formula	symmetry	theory	result
L21 GdAg₂In	-	r2SCAN	maximum on-site magnetic moment 7.13 μB; spontaneous magnetization 0.00 T; magnitude of the spin polarization at the Fermi level 0.00 %; energy of the lowest non-ferromagnetic order relative to the ferromagnetic state -14 meV per magnetic atom
rhombohedral La₄Mg₃Al	R3̄m, rhombohedral	r2SCAN	width of the energy window where the principal components of Re ε differ in sign 0.00 eV; chroma in the L*a*b* color space 1; CIELAB L* 82; a* -1; colour coordinate b* 1; lowest principal plasma energy 2.28 eV